near-interface H interstitial in the m-HfO2(001)/a-SiO2 stack, host a-SiO2, depth from interface 2: 3.2 Å, bonded neighbors: 1 O at q = +1, 1 Si at q = -1
functional: TASK
remark: one site in one model; a metastable level in HSE06; its depth differs with its charge; the same calculation in HSE06 missed its lab check
transition level above valence band of monoclinic HfO2 (+1/0): 5.35 eV
transition level above valence band of monoclinic HfO2 (0/-1): 2.81 eV